Task: estimate the PBEsol on HSE06 geometries result for Cr on Sn's site in rutile SnO2 (space group P42/mnm) (charge +2, spin 1, about C2v symmetry).
Answer: total net spin on chromium atoms 1.01 electrons, total net spin on oxygen atoms 0.96 electrons and total net spin on tin atoms 0.02 electrons

Task: estimate the r2SCAN on HSE06 geometries result for Cr_Ti in rutile (titanium dioxide) (spin-1/2 center with charge +1 and roughly C1 symmetry).
Answer: total net spin on chromium atoms 1.10 electrons, total net spin on oxygen atoms -0.15 electrons and total net spin on titanium atoms 0.06 electrons